Calculated properties

With DFT-LDA, we obtain for HfO2:Gd,Si (antipolar Pbca, Gd = 12.5% of cations, Si = 6.25% of cations, compensating V_O = 3.12% of O sites) (zero pressure, one Hf26Gd4Si2O62 SQS) (remark: not checked against measurements) a smallest pseudocubic lattice constant of 4.992 angstrom, a bpc (apc ≤ bpc ≤ cpc) of 5.015 angstrom and a largest pseudocubic lattice parameter of 5.223 angstrom.
Calculations on the homogeneous gas-phase protolytic reaction between B(CH3)3 and HI producing BI(CH3)2 and CH4 with ωB97X-D3(BJ) yield a B–C interatomic distance for the bond that reacts in the first reactant of 1.58 angstrom, a Mayer bond order (MBO) of the reactive B–C bond in the first reactant of 1.19, a Hirshfeld charge q_B in reactant 1 of 0.20 e, a length of the reacting H–I bond in the second reactant of 1.61 angstrom and a H–I Mayer bond order in the second reactant (reacting bond) of 0.99.
With HSE06 + transition-state theory with a kT/h prefactor, we obtain for a threefold-coordinated Si atom with one dangling bond and three Si neighbours, near the interface between HfO2 and Si(001) (0.6 Å into the Si from interface 1, the upper (001) face of Si against HfO2, total charge 0, reaction: Si-H + HF → Si-F + H2) (remark: one path at one site in one model; an end point may not be fully relaxed; more than one step, with one saddle converged; the path dips below its end; not checked against measurements) a log10(k_reverse [s⁻¹]) at 125 °C, incl. ZPE of -8.7 and a log10(k_reverse [s⁻¹]) at 400 °C, incl. ZPE of 0.3.
With ωB97M-V/SMD//B3LYP-D4, we obtain for the aqueous cleavage of the Si-Si bond of SiF-Si at a corner of a ten-atom cage cut from silicon and capped with H, as on a (111) face (a cluster model of silicon) by acid hydrolysis with H3O⁺ (3 extra explicit H2O, [etchant] = 1 M, direct, adduct-free alternative to the lowest pathway found) (remark: this method missed its lab check; a structure keeps a stray imaginary mode; probably too high, as the hydronium must stay beside the bond) a Gibbs free energy barrier at 25 °C (largest rise from the reactants or any preceding minimum) of 167.4 kJ mol⁻¹.
Calculations on an O atom (neighbours In at 2.06 Å (which has 5 O), Zn at 2.07 Å (5 O), In at 2.19 Å (6 O), In at 2.55 Å (6 O)) in amorphous InGaZnO4 (cooled at 3 K/ps) (defect-free, quenched sample 6) with r2SCAN meta-GGA (remark: not checked against measurements; a learned potential made the glass) yield an initial-state O 1s core-level binding energy shift relative to the O average in the defect-free film of -0.42 eV.
Calculations on a single S adatom on bare AlN(10-10) with HSE06//r²SCAN+rVV10 (remark: the same calculation in r2SCAN+rVV10 missed its lab check on barriers) yield a hopping diffusion barrier E_hop along the lowest-barrier direction of 1.684 eV and an activation energy for adatom hopping in the second easiest direction of 1.684 eV.
Calculations on Ta(CH3)(NH3)Cl2* dissociation into Ta(NH3)Cl2* + CH3* on the nitrogen-terminated (10-11) surface of ε-TaN with RPBE//rev-vdW-DF2 (remark: this method puts whole depositions too far uphill) yield a surface reaction energy ΔE, each adsorbate in its own cell of -0.54 eV.
Calculations on gaseous SO (name: sulfur monoxide) with binary-encounter-Bethe (BEB) theory on Hartree-Fock orbitals with an ωB97M-V threshold (remark: this method missed its lab check) yield a maximum total electron ionization cross section σ_max of 4.42 Å².
With PW6B95-D3(BJ)//ωB97X-D3(BJ), we obtain for the pre-reaction complex of the gas-phase protolysis HfI4 + CH3C(O)OH → Hf(CH3C(O)O)I3 + HI (in the singlet electronic state) (remark: not checked against measurements) a relative enthalpy ΔH at 298 K (isolated reactants taken as zero) of -78.1 kJ mol⁻¹.
Calculations on a 6-atom iron cluster on the bare (0001) face of β-Si3N4 (unreacted adsorbed state) with r²SCAN+rVV10 (remark: this method missed its lab check; its magnetic state differs between methods; the surface is metastable, as it has a lower form; the flat form isn't level) yield an energy of the heaped or upright form relative to the flat-lying form of 1.03 eV.
Calculations on Pt on Pb's site in tetragonal PbTiO3 (space group P4mm) with r2SCAN meta-GGA yield a QTAIM charge of the Pt atom with the defect in the +2 charge state of 1.55 e, a QTAIM charge of the Pt atom with the defect in the +1 charge state of 1.11 e and a QTAIM charge of the Pt atom with the defect in the 0 charge state of 0.80 e.
With HSE06 ΔSCF on r²SCAN geometries, we obtain for a Mg-on-Si substitution complexed with a N-on-C substitution (Mg_Si–N_C) in 4H-silicon carbide (space group P6_3mc) (4H polytype, charge -1, on the Si site with 4 C at 1.88 to 1.89 Å and the C site with 4 Si at 1.88 to 1.90 Å, atom: Si with 1 N at 1.82 Å and 3 C at 1.87 to 1.88 Å, 1.8 Å from the defect) (remark: such values missed their lab check; the frozen core may make Si's shifts 10 to 20% too large) a Si 2p binding energy shift with respect to the corresponding site in the pristine bulk of 0.26 eV and a Si 2p XPS chemical shift vs. the mean of all silicon sites in the defect-free crystal of 0.24 eV.
Calculations on an O atom (bonded to 3 Ga; 3.46 Å from the defect) (the higher in coupling of 2 such) at interstitial H (charge +1; as a hydroxyl; nearest metals Ga at 2.4 Å, Ga at 2.4 Å, Ga at 2.5 Å, Ga at 2.5 Å and Ga at 2.6 Å) in amorphous Ga2O3 with LAK on r²SCAN geometries (remark: such values missed their lab check; a learned potential made the glass) yield a C_Q(¹⁷O) of 5.01 MHz.
With HSE06 on r²SCAN geometries, we obtain for an O atom (bonded to 4 In; 3.89 Å from the defect) at interstitial H (charge -1; as H on metal; nearest metals In at 1.9 Å, In at 2.0 Å, In at 2.8 Å, In at 3.3 Å and In at 3.6 Å) in amorphous In2O3 (remark: such values missed their lab check; a learned potential made the glass; usually not the lowest form at this charge) a C_Q(¹⁷O) of 3.28 MHz.
Calculations on a Li-on-Pb substitution (Li_Pb) in rock-salt lead selenide (space group Fm-3m) with DD-RSH-CAM + a hydrogenic model with r²SCAN's band mass (remark: spin-orbit coupling matters here, and is left out; this method missed its lab check) yield a (-/0) level relative to the valence band maximum of 0.00 eV and a (-/0) level's depth below the conduction band minimum of 0.54 eV.
With optB88-vdW on rev-vdW-DF2 geometries, we obtain for an ordered monolayer of the thiol C6H5F9S (R-SH → RS* + ½ H2, R = 1H,1H,2H,2H-perfluorohexyl) on bare Co(0001) (3.17 molecules per nm², 1 per cell) (remark: not checked against measurements; uncertain by about 0.2 μB) a Δμ_spin of the ferromagnetic slab (coated − uncoated) of -0.8 μB per molecule.